- I₂O₂SbY (Cm): r2SCAN with spin-orbit coupling spin splitting at the top of the valence band with the r2SCAN meta-GGA 183 meV, CBM spin splitting (r2SCAN) 17 meV, Rashba parameter at the conduction band minimum (r2SCAN) 0.48 eV Å, r²SCAN single-axis weight of the spin polarisation at the bottom of the conduction band 54 %, ΔE_valley (VBM, r2SCAN) 183 meV
- BrOTl₃ (P6₃/mmc): r2SCAN with spin-orbit coupling spin splitting at the top of the valence band with the r2SCAN meta-GGA 0.000 meV, r2SCAN Rashba coefficient αR at the valence band maximum 0.00 eV Å, CBM spin splitting (r2SCAN) 0.000 meV, Rashba parameter at the conduction band minimum (r2SCAN) 0.00 eV Å, ΔE_valley (VBM, r2SCAN) 0.000 meV